DFT results

Task: estimate the learned potential, on a structure that it relaxed and DFT didn't result for a (103)-oriented surface of LaNi2P2 in I4/mmm, #139.
Answer: adsorption energy of CH3 predicted by a machine-learned interatomic potential on its own optimized structure, with no DFT optimization 0.65 eV